ScH2F (P4/mmm), same cell size and shape as InH2F; PW91; second-order elastic constant C33: 137.0 GPa; second-order elastic constant C44: 16.18 GPa; Hill-averaged Poisson ratio: 0.288; polycrystalline longitudinal sound velocity: 6.625 km s⁻¹; shear sound speed (polycrystalline): 3.612 km s⁻¹; Debye temperature derived from elastic moduli: 477.9 K
Mg2PCl (R3m); PBE; second-order elastic constant C33: 23.36 GPa; second-order elastic constant C44: 9.26 GPa
Cu2AlGaO4 (P-3m1); PBE; second-order elastic constant C33: 485.7 GPa; second-order elastic constant C44: 33.78 GPa
N-phase NaNbO3; r2SCAN; second-order elastic constant C33: 199.7 GPa; second-order elastic constant C44: 40.80 GPa; Hill-averaged Poisson ratio: 0.307; polycrystalline longitudinal sound velocity: 6.446 km s⁻¹; shear sound speed (polycrystalline): 3.401 km s⁻¹; Debye temperature derived from elastic moduli: 494.9 K
W2SeTe3 (P3m1); rev-vdW-DF2; second-order elastic constant C33: 46.20 GPa; second-order elastic constant C44: 15.99 GPa; Hill-averaged Poisson ratio: 0.206
CuZnO2 (P-4m2); PBE; second-order elastic constant C33: 137.7 GPa; second-order elastic constant C44: 44.58 GPa; Hill-averaged Poisson ratio: 0.409; polycrystalline longitudinal sound velocity: 5.454 km s⁻¹; shear sound speed (polycrystalline): 2.138 km s⁻¹; Debye temperature derived from elastic moduli: 314.8 K
CdCl2-type CdBr2; PBE+D3(BJ); second-order elastic constant C33: 21.82 GPa; second-order elastic constant C44: 5.51 GPa; Hill-averaged Poisson ratio: 0.292
CdCu5 (P6/mmm); PBEsol; second-order elastic constant C33: 224.7 GPa; second-order elastic constant C44: 44.42 GPa; Hill-averaged Poisson ratio: 0.335; polycrystalline longitudinal sound velocity: 4.645 km s⁻¹; shear sound speed (polycrystalline): 2.317 km s⁻¹; Debye temperature derived from elastic moduli: 324.4 K